DFT results

Q: What does ωB97M-V/C-PCM//B3LYP-D4 give for the breaking by HF2⁻ in the presence of NH4⁺, in water, of the Si-Si bond of a corner SiF-Si on a ten-atom silicon cage capped with H (a (111)-face cluster model of silicon) (explicit solvation by 3 extra waters, 1 molar etchant in preassociated form, associative channel) (remark: this method missed its lab check; no saddle was found, so a constrained structure stands in for it)?
A: The Gibbs energy of the second transition state relative to the separated reactants (Si-Si breaks, 25 °C) is 93.9 kJ/mol.

Q: What does PBE0-D3(BJ)/SMD//B3LYP-D4 give for the H3PO4-assisted Si-O hydrolysis step in aqueous etching of SiGe (modeled by the SiH(GeH3)2-OH cluster) (extra explicit waters: 3, etchant: 1 M, mechanism: associative) (remark: this method missed its lab check; in ωB97M-V/SMD it lies below a neighboring minimum, so is no barrier from that side)?
A: The Gibbs energy of the second transition state relative to the separated reactants (Si-O breaks and H transfer, 25 °C) is 61.4 kJ/mol.

Task: estimate the LC-ωPBE-D3(BJ)/SMD//B3LYP-D4 result for the aqueous cleavage of the Ge-H bond of GeH3-H by OH⁻ with N(CH3)4⁺ (3 further explicit waters, etchant at 1 mol/L, its parts already together, associative path) (remark: this method missed its lab check; no saddle was found, so a constrained structure stands in for it).
Answer: Gibbs energy of the second transition state relative to the separated reactants (Ge-H breaks, 25 °C) 119.6 kJ/mol

Q: What does PBE0-D3(BJ)/SMD//B3LYP-D4 give for the aqueous cleavage of the Ge-O bond of Ge(GeH3)3-OH (a cluster model of germanium) by F⁻ (3 further explicit waters, etchant at 1 mol/L, associative path) (remark: this method missed its lab check; in ωB97M-V/SMD it lies below a neighboring minimum, so is no barrier from that side)?
A: The Gibbs energy of the second transition state relative to the separated reactants (Ge-O breaks and H transfer, 25 °C) is 75.3 kJ/mol.